compound, system, method, result
[TeO(C₃H₂O₄)(OH)₄]²⁻ anion in water, "octahedral, singlet, ligand bound by 1 carboxyl O; ligand, in any protonation state: malonate", ωB97M-V/SMD//B3LYP-D4 with no outer waters, HOMO energy level (E_HOMO) -9.704 eV; E_LUMO (possibly a diffuse state) -0.193 eV; ΔE_solv (continuum model) -794.0 kJ/mol; dipole moment μ about the centre of mass 11.91 D
[Al(C₂H₄NO₂)(H₂O)₄]²⁺(aq), "octahedral, singlet, ligand bound by 1 amine N and 1 carboxyl O; ligand, in any protonation state: glycinate", ωB97M-V/SMD//B3LYP-D4 with no outer waters, HOMO energy level (E_HOMO) -10.554 eV; E_LUMO (possibly a diffuse state) 0.304 eV; ΔE_solv (continuum model) -1065.5 kJ/mol; dipole moment μ about the centre of mass 22.75 D
[VOF(OH)₃]²⁻ anion in water, "distorted square pyramidal, doublet", ωB97M-V/SMD//B3LYP-D4 with no outer waters, HOMO energy level (E_HOMO) -8.442 eV; E_LUMO (possibly a diffuse state) 0.971 eV; ΔE_solv (continuum model) -930.1 kJ/mol; dipole moment μ about the centre of mass 2.43 D
[Zr(C₆H₄NO₂)(OH)(H₂O)₅]²⁺(aq), "dodecahedral, singlet, ligand bound by 1 carboxyl O and 1 ring N; ligand, in any protonation state: picolinate", ωB97M-V/SMD//B3LYP-D4 with no outer waters, HOMO energy level (E_HOMO) -10.157 eV; E_LUMO (possibly a diffuse state) -0.133 eV; ΔE_solv (continuum model) -973.2 kJ/mol; dipole moment μ about the centre of mass 25.11 D
[TiF₃(OH)₂]²⁻ anion in water, "trigonal bipyramidal, doublet", ωB97M-V/SMD//B3LYP-D4 with no outer waters, HOMO energy level (E_HOMO) -6.360 eV; E_LUMO (possibly a diffuse state) 0.912 eV; ΔE_solv (continuum model) -892.0 kJ/mol; dipole moment μ about the centre of mass 3.52 D
aqueous [Y(NH2O)(H2O)6]²⁺, "distorted dodecahedral, singlet, ligand bound by 1 O on N and 1 amine N; ligand, in any protonation state: hydroxylamine", ωB97M-V/SMD//B3LYP-D4 with no outer waters, HOMO energy level (E_HOMO) -9.374 eV; E_LUMO (possibly a diffuse state) 0.340 eV; ΔE_solv (continuum model) -911.6 kJ/mol; dipole moment μ about the centre of mass 12.23 D
aqueous [Ti(C7H4O3)(OH)4]²⁻, "octahedral, singlet, ligand bound by 1 carboxyl O and 1 phenolic O; ligand, in any protonation state: salicylate", ωB97M-V/SMD//B3LYP-D4 with no outer waters, HOMO energy level (E_HOMO) -8.118 eV; E_LUMO (possibly a diffuse state) 0.779 eV; ΔE_solv (continuum model) -814.4 kJ/mol; dipole moment μ about the centre of mass 9.63 D
aqueous [Sn(CH2N5)(OH)(H2O)2], "distorted seesaw, singlet, ligand bound by 1 ring N; ligand, in any protonation state: 5-aminotetrazolate", ωB97M-V/SMD//B3LYP-D4 with no outer waters, HOMO energy level (E_HOMO) -9.092 eV; E_LUMO (possibly a diffuse state) 0.729 eV; ΔE_solv (continuum model) -122.4 kJ/mol; net dipole moment 12.06 D
aqueous [Bi(H3SiO4)2(H2O)3]⁺, "roughly square pyramidal, singlet, ligand bound by 2 O, protonated at O ×6; ligand, in any protonation state: silicate", ωB97M-V/SMD//B3LYP-D4 with no outer waters, HOMO energy level (E_HOMO) -11.013 eV; E_LUMO (possibly a diffuse state) 0.491 eV; ΔE_solv (continuum model) -392.0 kJ/mol; dipole moment μ about the centre of mass 11.99 D
[Ti(C₄H₃O₅)(OH)₃]²⁻ anion in water, "distorted octahedral, singlet, ligand bound by 1 alcohol O and 2 carboxyl O; ligand, in any protonation state: L-malate", ωB97M-V/SMD//B3LYP-D4 with no outer waters, HOMO energy level (E_HOMO) -9.321 eV; E_LUMO (possibly a diffuse state) 0.876 eV; ΔE_solv (continuum model) -799.6 kJ/mol; dipole moment μ about the centre of mass 6.14 D
aqueous [WF2(OH)4]²⁻, "octahedral, triplet", ωB97M-V/SMD//B3LYP-D4 with no outer waters, HOMO energy level (E_HOMO) -6.300 eV; E_LUMO (possibly a diffuse state) 0.944 eV; ΔE_solv (continuum model) -908.0 kJ/mol; dipole moment μ about the centre of mass 6.56 D